compound & space group & case & functional & result \\
\hline
tetragonal Sc$_{4}$InN$_{5}$ (001) surface & I4/m & 4.5 Å thick & r²SCAN+rVV10 & IP 4.04 eV \\
tetragonal Zr$_{2}$TiN$_{3}$ & I4/mmm & substitutional bismuth on the zirconium site ($\mathrm{Bi_{Zr}}$), on 1 of 10 sublattice sites & PBE & a-axis lattice constant 3.220 Å; length of lattice vector c 13.62 Å; mean dopant-site bond length (CN = 6) 2.386 Å; change in cell volume per atom 2.899 % \\
cubic CaF$_{2}$ & - & neutral fluorine-site vacancy ($\mathrm{V_{F}}$), 24-atom supercell & PBEsol & net magnetic moment of the simulation cell (spin only) 1 Bohr magnetons; max. atomic spin moment m$_{s}$ 0.030 Bohr magnetons \\
tetragonal NbTaC$_{2}$ (110) surface & P4/mmm & 4.4 Å thick & PBEsol & ⟨d$_{NN}$⟩ 2.130 Å; height difference between the highest and lowest nuclei in the film 2.260 Å; shortest interatomic distance 2.117 Å \\